DFT results

- BO3Y (Cmcm), (010) slab: r²SCAN γ_surf 0.97 J m⁻²
- Zn12Ge5O21(SO3) (P1), (001) surface: r²SCAN γ_surf 0.96 J m⁻²
- Ba3SrRu2O9 (C2/c), (023) surface: r²SCAN (remark: may be polar) γ_surf 1.07 J m⁻²
- K6O7Ti2 (P2_1/c), (100) slab: r²SCAN γ_surf 0.39 J m⁻²
- Hg12Mg3RuS16 (Fmm2), (120) slab: r2SCAN+rVV10 (remark: perhaps lowered by a distortion) γ_surf 0.50 J m⁻²
- MoN3Na3 (Cc), (010) slab: r²SCAN γ_surf 0.68 J m⁻²
- CdLi2Sb (Fm-3m), (111) slab, different surface termination: r2SCAN+rVV10 γ_surf 0.53 J m⁻²
- CoNi3Si4 (Pm), (011) slab, non-spin-polarized: PBEsol γ_surf 1.98 J m⁻²
- Hf4N3 (C2/m), (001) slab: r²SCAN γ_surf 2.08 J m⁻²
- AuGeLu (P6_3mc), (20-23) slab: r²SCAN γ_surf 1.33 J m⁻²
- CaLu2O4 (Pnma), (302) slab: r2SCAN+rVV10 γ_surf 1.47 J m⁻²
- LiSbSe3Sn (P3m1), (10-13) slab: r2SCAN+rVV10 γ_surf 0.35 J m⁻²